{"compound": "NiPo", "space_group": "P63/mmc", "system": "(10-10) surface, 7.2 Å film", "method": "HSE12s", "remark": "doubtful: it includes the strain energy of another functional's geometry", "specific surface energy [J/m^2]": 0.3}
{"compound": "CaInGe", "space_group": "P6₃/mmc", "system": "neutral Ca_In center, 36-atom supercell", "method": "r2SCAN", "average outward relaxation of the first-neighbor shell around the defect [Å]": -0.046, "maximum change in position of a host atom [Å]": 0.398}
{"compound": "Cu₄As", "space_group": "I4/m", "method": "r²SCAN+D3(BJ)", "mean density of states in a window of roughly ±0.2 eV centred on EF [states/eV per atom]": 0.286}
{"compound": "YPdAuAg", "space_group": "I4̄m2", "system": "neutral V_Y center, relative to the pure elements, supercell of 32 atoms", "method": "HSE06", "remark": "doubtful: it includes the strain energy of another functional's geometry", "formation enthalpy [eV]": 3.0}
{"compound": "TiTe4", "space_group": "P4/mcc", "system": "(110) surface, 18.2 Å film", "method": "r2SCAN", "mean NN distance [Å]": 2.840, "separation of the film's two opposite outermost atomic planes [Å]": 17.87, "separation of the closest pair of atoms [Å]": 2.690}
{"compound": "CuBS2", "space_group": "I-42d", "system": "Ni substituting for Cu, 1 in 8", "method": "PBEsol+DMFT", "maximum PM-phase persistent d-shell moment [μB]": 0.900, "largest unscreened (instantaneous) d-shell local moment [μB]": 1.044}
{"compound": "VCr₃Al₅", "space_group": "Imm2", "method": "PBEsol", "mean separation ⟨d⟩ between chromium and its 12 closest neighbors [Å]": 2.660}
{"compound": "BaRa₂Al₃Si₃H₃", "space_group": "R3", "method": "SCAN", "remark": "doubtful: it includes the strain energy of another functional's geometry", "formation energy referenced to the P3m1 phases of RaAlSiH and BaAlSiH [meV atom⁻¹]": 1.928}
{"compound": "HgSb₂Se₂Cl₂", "space_group": "C2/m", "method": "HSE06", "mean atomic volume [Å³ per atom]": 31}
{"compound": "ordered Ga₀.₇₅Al₀.₂₅Se₀.₆₂₅S₀.₃₇₅", "space_group": "P3m1", "system": "neutral V_Se center (site 4 of 5), 48-atom supercell", "method": "r²SCAN+D3(BJ)", "average outward relaxation of the first-neighbor shell around the defect [Å]": -0.354, "maximum change in position of a host atom [Å]": 0.360}
{"compound": "PtSSe", "space_group": "Cm", "system": "freestanding sheet, 2L", "method": "rVV10", "computed lowest direct bandgap [eV]": 0.718}
{"compound": "Hf3Si", "space_group": "I4/mmm", "system": "(100) surface, 4.1 Å film", "method": "SCAN+rVV10", "electron work function [eV]": 3.9}
{"compound": "Co3AlSi5", "space_group": "C2/c", "system": "(100) surface, 11.4 Å film", "method": "PBEsol", "mean density of states in a window of roughly ±0.2 eV centred on EF [states/eV per atom]": 0.494}
{"compound": "Al₄N₃P", "space_group": "Pm", "system": "neutral P_Al center (site 2 of 4), 32-atom supercell", "method": "DD-PBE0", "computed max. energy gap near EF [eV]": 2.064, "computed E_gap (HOMO-LUMO) [eV]": 2.064}
{"compound": "Au₄ZnGe", "space_group": "Fddd", "method": "HSE06", "computed bandgap [eV]": 0.0}
{"compound": "Zn4SnGeO8", "space_group": "I-4m2", "method": "HSE06", "computed max. energy gap near EF [eV]": 2.762, "computed E_gap (HOMO-LUMO) [eV]": 2.762}
{"compound": "CaTl₂O₄", "space_group": "Cmcm", "system": "Ba_Ca center, 1/6 substitution", "method": "mBEEF", "remark": "doubtful: it includes the strain energy of another functional's geometry", "ΔE_sub [eV]": 0.7}
{"compound": "Nb₄MoCN₄", "space_group": "P3m1", "system": "Ta_Nb center (site 2 of 4), 1/16 substitution", "method": "PBEsol", "ΔE_sub [eV]": 0.0}
{"compound": "ScCuSe₂", "space_group": "C2/m", "system": "(001) facet, 11.7 Å thick layer", "method": "PBEsol", "EA [eV]": 3.9}
{"compound": "iron(II) tantalate (FeTa₂O₆)", "space_group": "C2/m", "experimental value": "FeTa2O6 (P42/mnm): ordered moment 4.08 μB (for Fe)", "method": "PBEsol", "largest local magnetic moment (spin contribution) [μB]": 3.370}
{"compound": "SnTeS₄", "system": "Bi_Sn center in a sheet, 1/12 substitution", "method": "HSE06", "remark": "doubtful", "total magnetization of the cell [μB]": 1}
{"compound": "KHgTlTe", "space_group": "F4̄3m", "method": "HSE06", "formation energy from the elements [eV atom⁻¹]": -0.5}
{"compound": "MgScGa", "space_group": "P31m", "system": "Cd_Ga center (next to 6 Mg and 3 Sc), 1/9 substitution", "method": "MS0", "mean density of states in a window of roughly ±0.4 eV centred on EF [states/eV per atom]": 0.372}
{"compound": "SnSSe", "space_group": "P6₃mc", "system": "neutral Sn_Se center, relative to the pure elements, supercell of 24 atoms", "method": "PET-MAD-S 1.6+D3(BJ) (machine-learned potential)", "remark": "doubtful: a label or description may not fit the structure that was computed", "formation enthalpy [eV]": 1.6}